DFT results

one V atom on free-standing graphene with a six-atom hole (one ring) whose 6 rim atoms are replaced by O, where it lands, in a periodic sheet of 66 atoms by r²SCAN+rVV10 → electron work function at the surface on the atom's side 3.24 eV
H-adsorbed NiSi(010) (0.9 atoms/nm² on the bare surface, Pnma setting with b shortest), 1.13 nm² cell by RPBE//r²SCAN+rVV10 (remark: the starting surface has a lower form) → work function (WF) 4.57 eV, ΔΦ relative to the unmodified surface 0.02 eV
pseudomorphic V film on the bare MgO(100) surface, 1 monolayer by r²SCAN+rVV10 → workfunction 3.38 eV, minimum first-layer–substrate O distance 2.13 Å, absolute Hirshfeld spin moment per atom of the top layer 2.86 μB, εd − EF (top layer) 0.74 eV
cobalt disilicide (Fm-3m), free-standing 1.04 nm diameter [100] nanowire, 36 atoms per repeat, as Co12Si24 by DFT-r2SCAN (remark: this method missed its lab check on elements' work functions; magnetic here, unlike the bulk, perhaps spuriously) → WF 4.46 eV